Simulation summary

Crystal	Case	Theory	Remark	Log10 of the rate constant of the reaction from the adsorbed state in s⁻¹ (250 °C)
pristine Ru(0001)	reaction [C6H6N]* + Hf(MeCp)2Me2 → Me* + [C6H6N]Hf(MeCp)2Me* (Hf(MeCp)2Me2 = dimethylbis(methylcyclopentadienyl)hafnium) at a full inhibitor layer of aniline (bound by aniline → C6H6N* + ½ H2; 1.9 per nm²), 1.57 nm² surface unit cell, gas-phase pressure of 10 Pa	transition-state theory on rev-vdW-DF2//r²SCAN+rVV10	not checked against measurements; an unconfirmed saddle; with estimated vibrations	10.1
wurtzite CoO(0001) with 5.7 bridging OH per nm² (a model of cobalt's native oxide)	reaction Ru(PhEt)(Et-chd) → C16H21Ru* + H* (by C-H scission, and then H2O leaves to the gas, taking the surface's OH with it; Ru(PhEt)(Et-chd) = (1-ethyl-1,4-cyclohexadiene)(ethylbenzene)ruthenium), 1.40 nm² cell, gas at 10 Pa	transition-state theory on rev-vdW-DF2//r²SCAN+rVV10	this method missed its lab check on sticking probabilities; a lower path may exist; crowded by its periodic images; this method nearly closes the oxide's gap; with estimated vibrations	2.0